Computed values

With r2SCAN+SOC, we obtain for CuNi4La [P-6m2, no. 187] an orbital moments (spins along a, La) of -0.005 μB.